First-principles data

Crystal	Case	Theory	Remark	Result
unsupported 6-cation-layer (100) slab cleaved from ferroelectric o-ZrO2 (Pca21)	polar axis c, 1×2 cell, bare, doped with 1 Ti for Zr per 51 Å² cell, dopants in the second cation layer	r²SCAN on r²SCAN+rVV10 geometries	not checked against measurements; the doped film is only metastable	solution energy (taking up rutile TiO2 and giving off monoclinic ZrO2) 0.025 eV per Ti; change on doping in the vacuum-level step (face near the dopants minus far face) -0.02 eV
a free-standing (101) film of 6 cation layers cut from tetragonal (P42/nmc) HfO2	indexed on a 3.6 × 3.6 × 5.2 Å cell, bare, doped with 1 Ti for Hf per 45 Å² cell, dopants in the second cation layer	r²SCAN+rVV10	not checked against measurements; the doped film is only metastable	solution energy (taking up rutile TiO2 and giving off monoclinic HfO2) 0.126 eV per Ti; change on doping in the vacuum-level step (face near the dopants minus far face) 0.01 eV
free-standing (101) slab of tetragonal (P42/nmc) Hf0.5Zr0.5O2 with 6 cation layers	indexed on a 3.6 × 3.6 × 5.2 Å cell, Hf and Zr in alternate planes, bare, doped with 1 Ti for Hf per 45 Å² cell, dopants in the outermost cation layer	r²SCAN on r²SCAN+rVV10 geometries	not checked against measurements; the doped film is only metastable	solution energy (taking up rutile TiO2 and giving off monoclinic HfO2) 0.093 eV per Ti; change on doping in the vacuum-level step (face near the dopants minus far face) -0.20 eV